compound  system  theory  remark  result
interstitially incorporated Tl in amorphous Al2O3  mean over cells' lowest sites  DD-PBE0 on r²SCAN geometries  not checked against measurements; a learned potential made the glass; charge or spin leaves the guest in some cells; an electronic state is unsure  donor level (+1/0) above E_v 6.07 eV
bare TiC(100)  ordered monolayer of the carboxylic acid C9H18O2 (R-COOH → RCOO* + ½ H2, R = octyl)  r²SCAN+rVV10 on rev-vdW-DF2 geometries  this kind of calculation missed its lab check  energetically most favorable coverage on a per-molecule basis (out of 3.57, 4.29 and 5.36) 3.57 molecules/nm²